Calculated properties

r²SCAN gives an added Sr atom in a-Ta2O5 (charge state +2, averaged over the lowest-energy site in each cell) (remark: this method missed its lab check; a learned potential made the glass) a nearest-neighbour distance from Sr of 2.45 Å.